DFT results

At the rev-vdW-DF2 level, the band of the Hf-O stretch of OH bonded to Hf (the 3rd highest in wavenumber of 3 such; 2 modes per cell) at the reacting site after the step O-HfCl(OH)2* + H2O → O-Hf(OH)3* + HCl (earlier: HfCl4 binds at O-H and loses Cl as HCl, then H2O replaces the grafted group's Cl with OH, releasing HCl (twice)) on Q³ α-cristobalite SiO₂(101) surface (4.9 SiOH nm⁻²) (1.6 nm² surface cell) (remark: not checked against measurements; the product may have lower forms; less sure, as it couples to atoms that were held) shows an IR intensity per cell with the field normal to the surface of 8.2 km/mol.